First-principles data

C_O near the a-SiO2/a-InGaZnO4 interface (2.5 Å deep in a-InGaZnO4, measured from interface 2) was studied in HISS (remark: one site in one model; the glass itself may hold the carrier; includes a wider rearrangement of the stack; an unsure charge correction; the same calculation in HSE06 missed its lab check), where its (+6/+4) charge transition level above the a-InGaZnO4 VBM equals 2.78 eV.

Within TASK, oxygen interstitial near the heterointerface of an amorphous Al2O3 film on amorphous InGaZnO4 (1.5 Å deep in amorphous InGaZnO4 measured from interface 2, 0 state with 1 Al and 1 O neighbours, -2 state with 1 Al and 2 In neighbours) (remark: one site in one model; a metastable level in HSE06; the glass itself may hold the carrier; includes a wider rearrangement of the stack; not converged with the cell's size; the same calculation in HSE06 missed its lab check) is found to have a (-1/-2) charge transition level above the a-InGaZnO4 VBM of 0.43 eV.